## Zr-doped Σ3 (112)[1-10] symmetric tilt grain boundary of fcc Cu, solute replacing Cu at 2.0 Å from the GB plane, coverage of 1 atom per 0.63 nm²
DFT-r2SCAN results
remark: this method missed its lab check
impurity segregation energy with respect to the substitutional position in bulk Cu (negative = attractive): 0.02 eV

## Si (Fd-3m), Al on Si's site at the Frank partial of interstitial type, Burgers vector 1/3⟨111⟩, line along ⟨110⟩, fault plane (111), core structure: 5/7 ring, with every atom fourfold, one defect per 15.4 Å of line
DFT-r2SCAN results
remark: this method missed its lab check
dislocation binding energy of the defect with charge -1, positive if attractive: 0.68 eV

## In-La co-doped wurtzite AlN with 12.5% In and 12.5% La on the cation sites, unstressed, disorder represented by a single Al36In6La6N48 quasirandom cell
DFT-PBEsol results
open-circuit longitudinal sound velocity along the c axis: 8.02 km s⁻¹

## ordered Ga0.125Al0.875N (Cm), substitutional arsenic impurity at the aluminum site, chemically ordered alloy, 2a site, 4 N neighbors, mean bond length 1.90 Å
DFT-r2SCAN results
distance between As and its nearest neighbor N in the 0 charge state: 1.93 Å
distance of the As atom from the lattice site, charge 0: 0.04 Å
distance between As and its nearest neighbor N in the -1 charge state: 1.96 Å
distance of the As atom from the lattice site, charge -1: 0.38 Å
distance between As and its nearest neighbor N in the -2 charge state: 2.01 Å
distance of the As atom from the lattice site, charge -2: 0.55 Å

## Mo(110) clean surface, reaction SiH4 → SiH3* + H* (dissociative adsorption), 1.12 nm² slab cell
r²SCAN+rVV10 results
remark: not checked against measurements
E_ads of the unreacted molecule (negative = bound): -2.78 eV
reaction energy relative to the separated reactants: -3.16 eV
energy of the product at the best site found, relative to the separated reactants: -3.23 eV

## amorphous In-Ga-Zn oxide (In:Ga:Zn = 1:3:6), O atom (bonded to 1 Ga and 2 Zn; 3.01 Å from the defect) at an O vacancy (charge +2; the missing O was bonded to 1 Ga and 3 Zn; nearest metals Ga at 2.1 Å, Zn at 2.4 Å, Zn at 2.4 Å, Zn at 2.6 Å and Zn at 2.9 Å)
LAK on r²SCAN geometries results
remark: such values missed their lab check; a learned potential made the glass; includes a lasting rearrangement of the glass
¹⁷O C_Q: 4.46 MHz

## Al(C2H5)2 adsorbed on Al-terminated Al3Ta(110)
RPBE//rev-vdW-DF2 results
remark: the same calculation in rev-vdW-DF2 missed its lab check
E_f [reference phases: Al(s), CH4(g), H2(g)]: 3.19 eV

## alpha-alumina (R-3c), substitutional silicon impurity at the oxygen site, q = +4, Si relaxed into a vacancy–Si_i-like complex, phonon–electron scattering omitted, n_def = 1 × 10^20 cm^-3
PBEsol (partly with r²SCAN force constants) + T-matrix and Boltzmann transport results
remark: the same calculation in r2SCAN missed its lab check on dopants that give free carriers
average defect scattering rate of 2 THz phonons from mass contrast alone: 0.016 ns⁻¹
average defect scattering rate of 3 THz phonons from mass contrast alone: 0.087 ns⁻¹
average defect scattering rate of 4 THz phonons from mass contrast alone: 0.30 ns⁻¹
average defect scattering rate of 6 THz phonons from mass contrast alone: 2.3 ns⁻¹
average defect scattering rate of 8 THz phonons from mass contrast alone: 7.7 ns⁻¹
average defect scattering rate of 12 THz phonons from mass contrast alone: 23 ns⁻¹